Computed values

Yb2InSn2 in Cmmm by r2SCAN => bulk modulus 51 GPa
AuK2Sb in Cmcm by r2SCAN+rVV10 with independent particles and r2SCAN+rVV10's gap => electronic permittivity by independent particles 8.23, spread of the onset of absorption between polarisations 0.61 eV
BaKP in Pnma by r2SCAN+rVV10 => volume 33 Å³/atom
LaNiSbH2 in P63/mmc by r2SCAN => volume 15 Å³/atom
La6YI in P-6m2 by r2SCAN+rVV10 => largest atomic moment 0.47 μB, magnetisation 0.06 T, size of the spin polarisation at Fermi level 2 %, lead of parallel spins over the best other order 298 meV per magnetic atom
NaO3RbTi in C2/c by HSE06 => calculated least direct gap 5.40 eV
As2O8Sr3 in R-3m by HSE06 => calculated band gap 6.2 eV
GaLiMgSn in P4mm by r2SCAN => density 4.61 g/cm³, energy above competing phases 116 meV/atom, cohesive energy 2.54 eV/atom, states at Fermi level 0.29 per eV per atom
Ac4AuPd11 in I4/mmm by r2SCAN => net magnetic moment 0.0 μB/atom
Mg3PbS in Pm-3m by r2SCAN+rVV10 => density 4.62 g/cm³, cohesive energy 2.75 eV/atom, states at Fermi level 0.079 per eV per atom
GePtZn in F-43m by r2SCAN, from the optical spectrum => plasma energy of the free electrons 7.91 eV
Cr2CoP3 in P63/mmc by r2SCAN => formation energy -0.4 eV/atom
CuLaSn3 in I4mm by isotropic Eliashberg theory in PBEsol => superconducting temperature by isotropic Eliashberg theory 2.5 K
PtS3Sn in Pnma by HSE06+D3 => formation energy -0.4 eV/atom
Li2AlGe3 in P-4m2 by r2SCAN => density 3.87 g/cm³, energy above competing phases 132 meV/atom, cohesive energy 3.21 eV/atom, states at Fermi level 0.35 per eV per atom
LaRuGeSi in Cmcm by r2SCAN => formation energy -0.9 eV/atom
Nb2O5 in I-4 by r2SCAN => density 4.58 g/cm³, energy above competing phases 6 meV/atom, cohesive energy 6.75 eV/atom; vs experiment: Nb2O5 (phase not stated): density = 4.46 g/cm³, cohesive energy = 6.79 eV per atom
Cd2Pt4Si in P4/mmm by phonons alone in r2SCAN, at 300 K => mean free path of electrons at 300 K in r2SCAN 23.1 nm
Br2Cl2CuGa in C2 by r2SCAN+D4 => formation energy -0.9 eV/atom
Co2MoNb2Ta in Fmm2 by r2SCAN => net magnetic moment 0.0 μB/atom
BBePV2 in P-6m2 by r2SCAN => density 4.85 g/cm³, energy above competing phases 76 meV/atom, cohesive energy 5.21 eV/atom, states at Fermi level 0.34 per eV per atom
SrZnSiTe4 in I222 by r2SCAN+rVV10 => density 5.11 g/cm³, energy above competing phases 17 meV/atom, cohesive energy 3.39 eV/atom
CaMn2Bi2 in P-3m1 by r2SCAN+rVV10 => net magnetic moment 0.0 μB/atom
Al2CaPd2 in I4/mmm by PBEsol => net magnetic moment 0.0 μB/atom
corundum-type O3Ti2 in R-3c by r2SCAN+rVV10 => width of the hyperbolic range of photon energy 0.49 eV, chroma C* 21, lightness L* 82, redness a* -12, yellowness b* 17, share of sunlight that a flat surface absorbs 47 %
cubic Laves phase MgZn2 by r2SCAN => width of the hyperbolic range of photon energy 0.00 eV, chroma C* 2, lightness L* 92, redness a* -1, yellowness b* -1, least plasma energy over polarisations 6.33 eV
IrReAs2Te2 in P21 by HSE06 => calculated band gap 0.9 eV
AsSY in P4/nmm by r2SCAN => net magnetic moment 0.0 μB/atom
Ta2BeSi in Amm2, wavelength: 633, thickness: 10 by PBEsol => yellowness b* 4, chroma C* 4, share of sunlight that a flat surface absorbs 44 %, transmittance of daylight through a film 10 nm thick 23 %, width of the hyperbolic range of photon energy 0.00 eV, contrast of the reflectance between polarisations at 633 nm 2 points
Cs2Br5Cl in P21/m by an independent-particle absorption spectrum (r2SCAN+rVV10, shifted to HSE06's gap) => birefringence at 589 nm 0.796, refractive index at 589 nm 2.13, calculated height of the onset of absorption above the band gap 0.08 eV
CdPRb in P6_3/mmc by HSE06 => calculated band gap 0.9 eV
B4OsSr in Cmmm by a learned potential, quasi-harmonic to first order, on a structure that the potential relaxed and DFT didn't => mean linear thermal expansion at 300 K by a learned potential 6.3 10⁻⁶/K, mean linear thermal expansion from 300 to 1000 K by a learned potential 7.9 10⁻⁶/K, mean Grüneisen parameter at 300 K by a learned potential 1.35, thermal pressure coefficient at 300 K by a learned potential 3.49 MPa/K, thermal expansion along a at 300 K by a learned potential 6.9 10⁻⁶/K, thermal expansion along b at 300 K by a learned potential 5.9 10⁻⁶/K